DFT results

We ran r2SCAN+U+rVV10 on TlPbMnCl5 in C2/c and found that its volume is 30.9 Å³ per atom.